DFT results

compound  symmetry  case  theory  remark  result
orthorhombic BiLi$_{4}$K$_{2}$Sb  No. 25  -  r²SCAN+SOC  -  electron band mass 0.21 m₀
trigonal MoW$_{3}$S$_{5}$Se$_{3}$  No. 156  +0.8% uniaxial strain along [11-20]  r²SCAN+D3(BJ)  -  volume per atom 19.0 Å3/atom
cubic PbOsTaLi  No. 216  -  PBEsol  -  softest optical mode frequency at q = 0 (negative if unstable) 133.1 cm-1; average high-frequency dielectric constant 23.65; mean long-wavelength refractive index 4.864; birefringence (n$_{e}$ − n$_{o}$) 0.000
orthorhombic AgYBaSe$_{3}$  No. 63  -  PBEsol  -  softest optical mode frequency at q = 0 (negative if unstable) 45.07 cm-1; Tr(κ$_{L}$)/3 at 300 K 1.593 W/mK; average κ$_{L}$ at 300 K (isotopically pure) 1.602 W/mK
YInCO  P63mc  -  MACE-MPA-0+D3(BJ) (machine-learned potential)  -  stiffness matrix element C44 40.66 GPa; Poisson's ratio from the Hill-averaged bulk and shear moduli 0.302; longitudinal wave speed c$_{L}$ in a polycrystal 5.575 km/s; transverse elastic wave velocity in the polycrystal 2.969 km/s; elastic Debye temperature θ$_{D}$ 391.1 K
rhombohedral Mg$_{4}$KAs$_{3}$  No. 166  on the lattice of KMg4Sb3  HSE06  -  softest optical mode frequency at q = 0 (negative if unstable) 42.44 cm-1
rutile GeO$_{2}$  -  -2% uniaxial strain along [110]  r²SCAN-L  -  strain energy per atom 4.559 meV per atom; uniaxial normal stress (compression negative) -9.265 GPa
trigonal HgAg$_{2}$Li$_{3}$At$_{6}$  No. 157  -  PET-MAD-S 1.6 (machine-learned potential)  -  softest optical mode frequency at q = 0 (negative if unstable) 14.29 cm-1
Na2TlNbO4  I-42m  -  r²SCAN+D3(BJ)  -  volume per atom 16.1 Å3/atom
rhombohedral NaBrCl$_{2}$  No. 166  -  LDA (VWN)  -  reciprocal of the direction-averaged inverse hole effective mass 1.530 m₀
Fr4Br3I  Cmmm  -  r²SCAN+SOC  doubtful  reciprocal of the direction-averaged inverse hole effective mass 1.516 m₀
rhombohedral NbAlMg$_{2}$O$_{6}$  No. 146  -  MACE-MPA-0 (machine-learned potential)  -  volume per atom 10.5 Å3/atom